DFT results

According to HSE06 on r2SCAN geometries, an O atom (neighbours Ga at 1.83 Å (which has 4 O), In at 2.20 Å (5 O), In at 2.26 Å (7 O), In at 2.41 Å (5 O); 3.68 Å from the defect) at an O vacancy holding one H (charge 0; as H on metal; the missing O was bonded to 1 In, 1 Ga and 2 Zn; nearest metals Zn at 1.7 Å, In at 2.1 Å, Ga at 2.3 Å, Zn at 2.4 Å and In at 3.4 Å) in amorphous InGaZnO4 (cooled at 270 K/ps) (remark: not checked against measurements; a learned potential made the glass; it may ionize in a larger cell; this form is never the stable one in HSE06) has an isotropic ¹⁷O hyperfine coupling of -66.0 MHz, a principal ¹⁷O hyperfine value (smallest in size) of -56.2 MHz, a principal ¹⁷O hyperfine value (middle in size) of -56.3 MHz and a principal ¹⁷O hyperfine value (largest in size) of -85.5 MHz.

According to HSE06, As on Si's site next to a vacancy of O in α-quartz SiO2 [P3221] (charge 0, spin 1/2, about C1 symmetry, nucleus: O with 2 Si at 1.62 Å, 1.62 Å from the atom with the most spin, the higher in isotropic coupling's size of 2 such) has a net p spin on the atom (in its PAW sphere) of 0.049 electrons.